Simulation summary

formula	space group	system	method	remark	result
In4AlAs4Bi	Cm	-	r2SCAN-L	-	mean atomic volume 30 Å^3/atom
CuGaAl	P4/nmm	(100) surface, 16.3 Å film	BEEF-vdW	-	workfunction 4.7 eV
CaPtSn	P-62m	-	AM05	doubtful: it includes the strain energy of another functional's geometry	formation energy -0.9 eV per atom
MgY₂CoC	P4/mmm	-	HISS	-	C33 316.2 GPa; C44 58.44 GPa; polycrystalline Poisson's ratio ν (Hill average) 0.266